HISS predicts that a vanadium-for-B substitution in c-boron nitride (μ_tot(q = +2) = 0 μB, μ_tot(q = +1) = 1 μB) (remark: such values missed their lab check) has a classical (Franck-Condon) emission energy for radiative electron capture at charge +2 of 5.76 eV and a vertical absorption energy for exciting a valence band electron to the defect at charge +2 of 0.89 eV. LDA gives cation-codoped polar orthorhombic Hf0.5Zr0.5O2 containing Y (6.25% of cation sites) and P (6.25% of cation sites) (zero external stress, single Hf14Zr14Y2P2O64 SQS cell, concerted ferroelectric switching by O migration across the cation layers via Pbcm) (remark: the same calculation in r2SCAN+rVV10 missed its lab check; real films switch at far lower fields) an intrinsic coercive field for forward switching, from the steepest slope of the energy path of 26.6 MV/cm and a homogeneous-switching coercive field from the path's steepest slope, backward of 30.9 MV/cm. r²SCAN with semicore states gives an O atom (bonded to 2 Ga and 1 Zn at 1.84 to 2.07 Å) in amorphous In-Ga-Zn-O (In:Ga:Zn = 2:3:1) (no defects, quench #7) (remark: such values missed their lab check; a learned potential made the glass) a ¹⁷O QCC (C_Q) of 5.89 MHz. rev-vdW-DF2 gives MoO2Br2 adsorbed on Mo(321) with a precoverage of 7.2 CO nm⁻² (in-plane cell area 1.11 nm²) (remark: the layer rearranges into a higher form than its reference, and a lower one may exist; it may split as it lands) a net Bader charge of the adsorbate of -1.89 e, a work function change upon adsorption, ΔΦ of 0.03 eV and a wavenumber of the stiffest harmonic adsorbate mode of 535 cm^-1. r²SCAN predicts that B on Mg's site next to a vacancy of Mg in MgO (Fm-3m) (charge -1, Cs symmetry, local vibrational mode: the highest of 4) (remark: its lab check passed, but had no case like this) has an isotopic shift Δν in the harmonic approximation (¹⁰B relative to ¹¹B at the B atom of the defect) of 46.6 cm^-1. r²SCAN+rVV10//rev-vdW-DF2 gives Ru(Me-amd)2(CO)2 adsorbed on Ru(10-15) precovered with 10.6 B per nm² (1.69 nm² cell, Me-amd: N,N'-dimethylacetamidinate) (remark: the same calculation in rev-vdW-DF2 missed its lab check on clean surfaces; the surface itself rearranges; a bond is so stretched that an adsorbate may be little more than its pieces; the search may have missed a lower arrangement of the layer) an adsorption energy (negative values indicate binding) of -3.74 eV. B3LYP-D4/C-PCM predicts that the reaction of H3PO4 with In(OH)2(H2O)–OIn(OH)2(H2O) (model compound for In2O3) that cleaves the In–O linkage in aqueous solution (3 extra explicit H2O, [etchant] = 1 M, incoming ligand coordinates to the metal first) (remark: this method missed its lab check; the metal has fewer neighbors than in many solids, so may react far more easily than its film; the metal may hold too few waters; ωB97M-V's barriers on metals are below measured ones; forms with a further bridge, which can be much lower, were left out) has a G(top) − G(bottom) at 25 °C for the two points that set the ωB97M-V barrier of 52.9 kJ mol⁻¹. HSE06 on r²SCAN geometries predicts that an O atom (bonded to 3 In and 1 Zn; 3.64 Å from the defect) at an O vacancy with one H 2.8 Å away (charge -1; as H on metal; the missing O was bonded to 2 Ga and 2 Zn; the metals nearest to the vacant site are Ga at 1.5 Å, Ga at 1.6 Å, Zn at 2.5 Å, Zn at 2.8 Å and Ga at 3.6 Å) in underdense amorphous InGaZnO4 of density 5.24 g/cm³ (remark: such values missed their lab check; a learned potential made the glass; metals trap two of the electrons, and in HSE06 such forms are almost never as stable as charge +1; the sign means little, as η is near 1) has a ¹⁷O QCC (C_Q) of 2.54 MHz. HSE06 gives La on Hf's site in HfZrO4 (Pc) (polar orthorhombic phase, Hf and Zr in alternate (001) planes, charge +2, spin 3/2, about C1 symmetry, nucleus: Zr with 7 O at 2.03 to 2.28 Å, 8.26 Å from the atom with the most spin) (remark: a lower, rearranged state exists; the defect's images may have set the spin's place; the isotropic part lacks core polarization) an axial hyperfine parameter b of ⁹¹Zr (defined by A∥ = a + 2b) of -1.84 MHz. r²SCAN+rVV10//rev-vdW-DF2 gives the reaction HfHCpCl2* → HfHCl2* + (Cp)* on Hf/N-terminated HfN(100) (remark: the same calculation in rev-vdW-DF2 missed its lab check; DFT didn't follow the whole path) an intrinsic activation energy of the surface step, from the adsorbed reactant of 1.47 eV. r²SCAN predicts that a Zn atom (bonded to 4 O; to 3 O without the defect; 2.44 Å from the defect) at an O vacancy holding two H (charge +2; as one H on metal and a hydroxyl; the missing O was bonded to 3 Ga; nearest metals Ga at 1.8 Å, Ga at 1.8 Å, Ga at 2.5 Å, Ga at 3.3 Å and Ga at 3.4 Å) in a-Ga-Zn-O (cation ratio Ga:Zn = 5:1) (remark: not checked against measurements; a learned potential made the glass; without the cell's charged background, about 0.2 eV higher per unit of positive charge; with the core hole its sign may differ) has an initial-state Zn 1s core-level shift (CLS) from the mean Zn binding energy in the defect-free film of 0.76 eV and a defect-induced initial-state shift in the Zn 1s binding energy of the same atom of 0.56 eV. HSE06 on r²SCAN geometries predicts that a Ga atom (neighbours O at 1.81, 1.88 and 1.93 Å; nearest metal Ga at 2.79 Å; 1.62 Å from the defect) with the most spin in its sphere at an O vacancy with one H 3.0 Å away (charge 0; as H on metal; the missing O was bonded to 3 Ga; the metals nearest to the vacant site are Ga at 1.6 Å, Ga at 1.8 Å, Ga at 2.2 Å, Ga at 3.5 Å and Ga at 3.5 Å) in a-In-Ga-O (cation ratio In:Ga = 1:5) (remark: a learned potential made the glass; this form is never the stable one in HSE06) has a l = 0 component of the spin population in the atom's PAW augmentation sphere of 0.108 electrons, an on-site p spin magnetisation within the PAW radius of 0.108 electrons and a d-orbital spin population in the atom's PAW sphere of 0.014 electrons. r²SCAN+rVV10//rev-vdW-DF2 gives the reaction SiH3CH3* → SiH2CH3* + H* on Si-terminated NbSi2(10-12) precovered with 7.8 CH3 per nm² (1.53 nm² cell) (remark: the same calculation in rev-vdW-DF2 missed its lab check on clean surfaces' barriers; the barrier may be far too high, as the path may not begin at the reactant's lowest pose; the surface itself rearranges; the layer rearranges into a higher form than its reference, and a lower one may exist; may include a further rebuilding of the surface; any barrier to entering the layer is left out) an Ea,app (from the gas-phase reactant) of 0.03 eV. ωB97M-V/SMD//B3LYP-D4 gives the reaction of H3PO4 with TaO(OH)2–OTaO(OH)2 (model compound for Ta2O5) that cleaves the Ta–O linkage in aqueous solution (4 extra explicit H2O, [etchant] = 1 M, incoming ligand coordinates to the metal first) (remark: this method missed its lab check; includes the metal's uptake of water; the metal may hold too few waters; forms with a further bridge, which can be much lower, were left out) a third-intermediate free energy relative to infinitely separated reactants (non-water ligand added to the metal, bond still intact, T = 25 °C) of -110.1 kJ mol⁻¹, a ΔG‡ of TS4 (Ta–O bond scission) measured from the separated reactants at 25 °C of -65.1 kJ mol⁻¹ and a Gibbs energy ΔG of the post-reactive complex relative to the reactants at infinite separation (25 °C) of -94.9 kJ mol⁻¹. binary-encounter-Bethe (BEB) theory on G0W0 levels//ωB97X-D3(BJ) gives gaseous GeH(vinyl) (name: hydrido(vinyl)germanium) (remark: not checked against measurements) an electron-impact ionization rate constant (Maxwellian EEDF, Te = 2 eV) of 5.2e-16 m³/s, an electron-impact ionization rate constant (Maxwellian EEDF, Te = 3 eV) of 3.4e-15 m³/s, an electron-impact ionization rate constant (Maxwellian EEDF, Te = 5 eV) of 1.9e-14 m³/s and an electron-impact ionization rate constant (Maxwellian EEDF, Te = 10 eV) of 8.2e-14 m³/s. LC-ωPBE-D3(BJ)/SMD//B3LYP-D4 gives acid hydrolysis of the Si–O bond in Si(OH)3-OTi(OH)3 (titanium silicate cluster model) with H3O⁺ in aqueous solution (extra explicit waters: 3, etchant: 1 M, mechanism: associative) (remark: this method missed its lab check; the change with temperature is unreliable; the metal has fewer neighbors than in many solids, so may react far more easily than its film; the metal may hold too few waters; forms with a further bridge, which can be much lower, were left out) a log10 of the per-bond transition state theory rate in s⁻¹ at 80 °C in 1 M etchant of 3.8 and a log10 of the per-bond transition state theory rate in s⁻¹ at 160 °C in 1 M etchant of 3.2.